DFT results

The (110) surface of HfPdAgAl (F-43m) (9.1 Å film) was studied in HSE06 hybrid DFT, where its density of electronic states g(E) within roughly 0.2 eV on either side of the Fermi level equals 0.393 states/eV per atom.
a hexagonal Mg-La-Cu compound MgLaCu$_{2}$(10$\bar{1}$0) slab (P6$_{3}$/mmc, hexagonal) (11.9 Å film) was studied in BLYP, where its density of electronic states g(E) within roughly 0.2 eV on either side of the Fermi level equals 0.914 states/eV per atom.